Simulation summary

MgP2TiTe6 (C2) / PBE+D3(BJ) (remark: not the ground state) / volume 27.9 Å³/atom
Al2GaN3 (P6_3mc) / PBE+D3(BJ) (remark: doubtful: it includes the strain energy of another functional's geometry) / energy relative to the P3m1 order with 33% unlike pairs -0.064 meV/atom